First-principles data

We ran r2SCAN+rVV10 on Sc$_{5}$Ti$_{6}$B$_{10}$C$_{6}$ in P$\bar{3}$m1, trigonal and found that its density is 4.24 g/cm³, its energy above competing phases is 35 meV/atom, its cohesive energy is 6.85 eV/atom and its states at Fermi level is 0.27 per eV per atom. We ran r2SCAN+rVV10 on monolayer HfS$_{2}$ stacked on monolayer SiH and found that its binding energy is 8.70 meV/Å², its spacing is 2.65 Å and its interface dipole is 0.0229 eV. When MgO (100) [Fm$\bar{3}$m] with a V$_{2}$AlC (0001) [P6$_{3}$/mmc] overlayer, fit 2 is calculated with r2SCAN+rVV10 (remark: this method failed a lab check: work of separation), the work of separation is 0.924 J/m². When the interface between Fe (110) and wolframite-structured MgWO$_{4}$ (010) is calculated with r2SCAN+rVV10 (remark: this method failed a lab check: a work of adhesion's change between two substrates), the work of separation is 1.11 J/m², the work of adhesion (at most twice the metal's surface energy) is 1.11 J/m² and the contact angle is 127 degrees. When KZnF$_{3}$ (110) [Pm$\bar{3}$m] with an YGe (010) [Cmcm] overlayer is calculated with r2SCAN+rVV10 (remark: this method failed a lab check: work of separation), the work of separation is 1.38 J/m². When ZnS (110) [F$\bar{4}$3m] with a LaZn (110) [Pm$\bar{3}$m] overlayer is calculated with r2SCAN+rVV10, the shortest distance across is 2.71 Å and the interface dipole is -1.20 eV. When the SrF$_{2}$ (110) [Fm$\bar{3}$m]/BaTiO$_{3}$ (110) [P4mm] interface is calculated with r2SCAN+rVV10 with HSE06 band edges, the valence offset (film less substrate) is -3.11 eV and the conduction offset (film less substrate) is 2.68 eV. We ran r2SCAN+rVV10 with HSE06 band edges on the CaF$_{2}$ (110) [Fm$\bar{3}$m]/Ba$_{3}$W$_{2}$O$_{9}$ (11$\bar{2}$3) [R$\bar{3}$c] interface and found that its valence offset (film less substrate) is -2.38 eV and its conduction offset (film less substrate) is 2.18 eV. When R-3c Al2O3(0001) on P-1 In4Sn3O12(001) is calculated with r2SCAN+rVV10 with HSE06 band edges, the valence offset (film less substrate) is 1.63 eV and the conduction offset (film less substrate) is 7.05 eV. We ran r2SCAN+rVV10 on CuInS$_{2}$ (101) [I$\bar{4}$2d] with a CuAlSe$_{2}$ (101) [I$\bar{4}$2d] overlayer and found that its work of separation is 1.38 J/m², its shortest distance across is 2.25 Å and its interface dipole is -0.191 eV. We ran r2SCAN+rVV10 on the W (111)–1L MoS$_{2}$ interface (remark: the sheet didn't stay whole) and found that its unrelaxed work of separation is 2.51 J/m², its spacing is 1.78 Å, its work function of the contact is 4.23 eV and its change of vacuum level on adding the sheet is 0.640 eV. When MgV$_{3}$O$_{4}$ in C2/m, monoclinic is calculated with r²SCAN, the formation energy is -2.4 eV per atom.